Simulation summary

Compound	Symmetry	System	Method	Result
Al3 Co2 Pt1	Cmmm, no. 65	-	r²SCAN	crystallographic density D<sub>x</sub> 8.808 g/cm3; mean nearest-neighbor separation 2.481 Å; lattice parameter a 3.978 Å; unit-cell edge length b 11.88 Å; c lattice constant 3.143 Å; avg. NN distance at the Co site (14 neighbors) 2.688 Å
S7 Se1 Ti2 Zr2	Cm, no. 8	-	r²SCAN	crystallographic density D<sub>x</sub> 3.627 g/cm3; mean nearest-neighbor separation 2.441 Å; lattice parameter a 12.31 Å; unit-cell edge length b 7.438 Å; c lattice constant 7.035 Å; lattice angle β of the conventional cell 124.2 deg
Al1 B2 N2 Sb1	Imm2, no. 44	-	GGA-PBEsol	crystallographic density D<sub>x</sub> 3.571 g/cm3; mean nearest-neighbor separation 1.876 Å; lattice parameter a 2.630 Å; unit-cell edge length b 15.52 Å; c lattice constant 4.519 Å; avg. NN distance at the Sb site (8 neighbors) 2.953 Å
Bi1 F6 N1 Se2	Cmmm, no. 65	-	HSE06+D3	crystallographic density D<sub>x</sub> 4.111 g/cm3; mean nearest-neighbor separation 1.887 Å; c lattice constant 6.378 Å; mean distance between the Se site and its first-shell neighbors 1.629 Å
LaLu5IrSe2	Amm2	-	r²SCAN	crystallographic density D<sub>x</sub> 10.44 g/cm3; mean nearest-neighbor separation 2.875 Å; lattice parameter a 3.867 Å; unit-cell edge length b 14.60 Å; c lattice constant 7.685 Å; avg. NN distance at the Se site (9 neighbors) 3.116 Å
Ge2 Se3	C2/c, no. 15	-	GGA-PBEsol	crystallographic density D<sub>x</sub> 5.558 g/cm3; mean nearest-neighbor separation 2.496 Å; lattice parameter a 8.718 Å; unit-cell edge length b 7.113 Å; c lattice constant 7.558 Å; lattice angle β of the conventional cell 103.0 deg
KScS2	P63/mmc	-	r²SCAN	crystallographic density D<sub>x</sub> 2.668 g/cm3; mean nearest-neighbor separation 2.748 Å; lattice parameter a 3.825 Å; c lattice constant 14.56 Å; avg. NN distance at the K site (6 neighbors) 3.142 Å
Ag1 Ni1 Si2 Zr1	I-4m2, no. 119	-	r²SCAN	crystallographic density D<sub>x</sub> 6.863 g/cm3; mean nearest-neighbor separation 2.461 Å; lattice parameter a 3.821 Å; c lattice constant 10.40 Å; avg. NN distance at the Ag site (4 neighbors) 2.405 Å
Cu1 Fe1 P2	P2<sub>1</sub>/m, no. 11	-	GGA-PBEsol	crystallographic density D<sub>x</sub> 6.208 g/cm3; mean nearest-neighbor separation 2.227 Å; lattice parameter a 5.105 Å; unit-cell edge length b 3.385 Å; c lattice constant 5.617 Å; lattice angle β of the conventional cell 91.43 deg
Cr1 F6 Fr1	R-3m, no. 166	magnetic moments reversed on every other (0001) plane	r²SCAN	crystallographic density D<sub>x</sub> 4.473 g/cm3; mean nearest-neighbor separation 1.952 Å
Au2 Cd1 Ge1 Te4	Amm2, no. 38	-	r²SCAN	crystallographic density D<sub>x</sub> 7.117 g/cm3; mean nearest-neighbor separation 2.699 Å
BeCd2Te3	Cmc21	-	r²SCAN	crystallographic density D<sub>x</sub> 5.613 g/cm3; mean nearest-neighbor separation 2.581 Å; lattice parameter a 13.23 Å; unit-cell edge length b 7.650 Å; c lattice constant 7.211 Å; avg. NN distance at the Cd site (4 neighbors) 2.838 Å